{"formula": "Al-on-Si substitutional center near the interface of SiO2 with the polar basal planes of 4H-SiC", "case": "within the 4H-SiC layer, 1.4 Å from its C-polar (000-1) face adjoining SiO2 at interface 2, site bonded to 4 C", "xc": "TASK", "remark": "one site in one model; shallow levels aren't counted", "equilibrium charge state for E_F = E_VBM of 4H-SiC [e]": 0.00, "q at E_F = E_CBM (4H-SiC) [e]": -1}